According to PBEsol, layered hexagonal MgMoN₂ (remark: without LO-TO splitting) has a highest Γ-point phonon frequency of 779 1/cm.

When Sr3Al2O6 (Pa-3) at ambient pressure is measured, the band gap is 6.3 eV. According to HSE06, tetragonal Sr₃Al₂O₆ in I4/mmm, #139 (at p = 6 GPa) has a computed bandgap energy of 3.8 eV.

At the r2SCAN level, tetragonal Mg₂KGaS₄ in I-42m, #121 (lattice fixed to that of Mg₂AgGaS₄) (remark: without LO-TO splitting) shows a highest Γ-point phonon frequency of 411 1/cm.

At the r2SCAN level, tetragonal SrPt₂ZnAl in I-4m2, #119 shows a product of resistivity and electron mean free path along the c direction of 14.86 10⁻¹⁶ Ω m².

According to GW (G0W0 from r²SCAN), monoclinic AlBiO₃ in C2/m, #12 (+2% (001) biaxial strain, out-of-plane dimension fixed) has a computed bandgap energy of 4.3 eV.

According to PBEsol, tetragonal YZn₃Al₄ in P4/mmm, #123 has a formation energy of -0.2 eV atom⁻¹.

According to PBEsol, orthorhombic NbAuZn in Cmcm, #63 has a calculated density of 11.87 g/cm^3, an avg. NN distance r_NN of 2.671 Å, a cell parameter a of 4.186 Å, a lattice constant c of 5.434 Å and an average of the 9 shortest interatomic distances from the Au site of 2.714 Å.

According to LDA, orthorhombic Rb₄Au₄Se₂TeS in Imm2, #44 has a formation energy of -0.7 eV atom⁻¹.

According to r2SCAN, tetragonal Hg₄CdS₃Se₂ in I4mm, #107 has a mean atomic volume of 22 A^3/atom.

At the PBEsol level, triclinic Mg₂Zn₃CdO₆ in P1, #1 shows a computed bandgap energy of 1.1 eV.

According to MACE-MPA-0 (machine-learned potential), MoAlB4 in P6/mmm has a lowest Γ-point phonon frequency excluding acoustic modes (imaginary reported as negative) of 154.6 1/cm.

At the SevenNet-0 (machine-learned potential) level, trigonal PbTiTeO₆ in P312, #149 shows a G_VRH of 35.81 GPa, an isotropic Young's modulus in the Voigt–Reuss–Hill (VRH) scheme of 94.14 GPa, an elastic stiffness c11 of 179.3 GPa, an elastic stiffness c12 of 89.62 GPa, an elastic stiffness c13 of 49.56 GPa and an elastic stiffness c33 of 90.46 GPa.

Measurements on unstrained SiC (6H, P63mc) find an electronic permittivity of 6.52 and a refractive index of 2.6 (visible range). At the r2SCAN level, 6H-SiC in P63mc (+1% biaxial strain in the (10-10) plane) shows a lowest Γ-point phonon frequency excluding acoustic modes (imaginary reported as negative) of 145.6 1/cm, an ε_∞ (isotropic average) of 6.657 and a static refractive index n(0) averaged over directions of 2.580.

At the r²SCAN+rVV10 level, rhombohedral Li₄PbSb₂ in R-3m, #166 shows a directional harmonic mean hole mass ⟨1/m_h*⟩⁻¹ of 0.414 m₀.

At the TM level, rhombohedral MnO in R3m, #160 (lattice fixed to that of CoO) shows a net spin moment of 0.0 μB per atom.

According to SevenNet-l3i5 (machine-learned potential), hexagonal BaMgOS in P6₃mc, #186 has a mean atomic volume of 23 A^3/atom.